According to r2SCAN+rVV10, a single Mo adatom on Ta(110) with Mo in a quarter of its top layer (remark: the added element's arrangement is assumed) has a distance to the nearest Mo atom (at its lowest site) of 2.33 Å, a height above the clean surface's outermost atom (at its lowest site) of 1.64 Å, a Bader charge (at its lowest site) of -0.41 e and a magnitude of its Hirshfeld spin moment (at its lowest site) of 0.00 μB.
At the rev-vdW-DF2 level, a single Ta adatom on bare β-Mo2N(001) (remark: the adatom is metastable, as it's lower once it enters or rearranges the surface) shows a distance to the nearest Mo atom (at its lowest site) of 2.57 Å, a height above the clean surface's outermost atom (at its lowest site) of 1.22 Å, a Bader charge (at its lowest site) of 0.27 e and a magnitude of its Hirshfeld spin moment (at its lowest site) of 0.00 μB.
According to r2SCAN+rVV10, N/Mo(110) (single adatom) has a distance to the nearest Mo atom (at its lowest site) of 1.95 Å, a height above the clean surface's outermost atom (at its lowest site) of 1.14 Å, a Bader charge (at its lowest site) of -1.28 e and a magnitude of its Hirshfeld spin moment (at its lowest site) of 0.00 μB.
According to r2SCAN+rVV10, a single Mo adatom on a 1-ML pseudomorphic Mo film on Ru(0001) (remark: the added element's arrangement is assumed) has a distance to the nearest Mo atom (at its lowest site) of 2.43 Å, a height above the clean surface's outermost atom (at its lowest site) of 1.82 Å, a Bader charge (at its lowest site) of -0.01 e and a magnitude of its Hirshfeld spin moment (at its lowest site) of 0.00 μB.
At the r2SCAN+rVV10 level, a single Ru adatom on one pseudomorphic layer of Mo grown on W(110) (remark: the added element's arrangement is assumed) shows a distance to the nearest Mo atom (at its lowest site) of 2.37 Å, a height above the clean surface's outermost atom (at its lowest site) of 1.79 Å, a Bader charge (at its lowest site) of -0.63 e and a magnitude of its Hirshfeld spin moment (at its lowest site) of 0.00 μB.